Simulation summary

Compound	Space group	Functional	Result
NaBiSe2	R-3m	DFT-PBE	calculated band gap 1.08 eV
CrTi2HfN4	Pmmm	rSCAN	magnetic moment 0.25 μB/atom